polar orthorhombic Hf<sub>0.5</sub>Zr<sub>0.5</sub>O<sub>2</sub>(001) thin film (space group Pca2_1) with silicon-terminated CoSi<sub>2</sub>(001) top and bottom electrodes shorted together, 12 cation planes thick, ordered alloy, fluorite-type CoSi2 strained to fit the film, abrupt single-domain model, polarization counted from cubic fluorite, planes counted from the interface that the polarization points away from
functional: r2SCAN+rVV10
remark: not checked against measurements; the electrode is strained by up to 5.1%
Bader charge averaged over the cations in cation plane 1: 2.59 e
Bader charge averaged over the cations in cation plane 2: 2.67 e
Bader charge averaged over the cations in cation plane 3: 2.67 e
Bader charge averaged over the cations in cation plane 4: 2.67 e
Bader charge averaged over the cations in cation plane 5: 2.67 e
Bader charge averaged over the cations in cation plane 6: 2.67 e

short-circuited Ru(0001)/Pca2_1-Hf<sub>0.5</sub>Zr<sub>0.5</sub>O<sub>2</sub>(111)/Ru(0001) heterostructure, 6 cation planes thick, ordered alloy, hcp Ru strained to fit the film, abrupt single-domain model, polarization counted from cubic fluorite, polarized from bottom to top, with one added H atom just above cation plane 1 from the bottom (by its place in the cubic fluorite), one per 45 Å², neutral cell, planes counted from the interface that the polarization points away from
functional: r2SCAN+rVV10
remark: not checked against measurements
Bader charge averaged over the cations in cation plane 1: 2.53 e
Bader charge averaged over the cations in cation plane 2: 2.66 e
Bader charge averaged over the cations in cation plane 3: 2.67 e
Bader charge averaged over the cations in cation plane 4: 2.67 e
Bader charge averaged over the cations in cation plane 5: 2.67 e
Bader charge averaged over the cations in cation plane 6: 2.51 e